## W diffusion along the Σ19 (116)[1-10] symmetric tilt grain boundary in bcc Mo
r2SCAN results
remark: this method missed its lab check
ΔE for moving the solute from its most stable bulk Mo site to the segregation site (negative = downhill): 0.00 eV